First-principles data

crystal; space group; case; functional; remark; VBM depth below vacuum [eV]; measured
MgZnSe2; R3m; (11-20) surface, 6.1 Å film; WC; -; 5.85; -
HgZnSe2; P3m1; (11-20) surface, 6.3 Å film; LDA; -; 5.98; -
ordered Ge0.75Si0.25; R-3m, #166; (10-11) facet, H-passivated thin film, t = 3.4 Å; PBEsol; -; 5.15; -
ordered MgSe0.4Te0.6; C2/m, #12; (100) facet, 9.2 Å thick film; PBE0@PBE; -; 6.07; -
SrZn2Sb2 (strontium zinc antimonide); P-3m1, #164; (11-20) facet, 4.6 Å thick film; PBEsol; -; 4.38; -
wurtzite GaSb; -; (10-10) facet, 7.6 Å thick film; PBEsol; -; 4.58; GaSb (F-43m): ionisation energy = 4.91 eV
SnGe2STe2; Cm; (010) surface, 4.2 Å film; WC; -; 4.83; -
Hf2ZrSSe5; Cm, #8; 2D form, 1-layer slab; rev-vdW-DF2; -; 5.81; -
chalcopyrite AgGaS2; I-42d, #122; (110) facet, 6.1 Å thick film; PBE0@PBE; -; 7.21; -
Cd3SSe2; Cmc21, #36; (110) facet, 8.5 Å thick film; PBE; -; 5.93; -
BAs; P63/mmc, #194; 2D form, N = 2 layers; HSE06; doubtful: the k-points may have missed a band edge, or a crossing of bands; 5.30; -
w-BN; -; (10-10) facet, 6.6 Å thick film; PBE; -; 5.76; -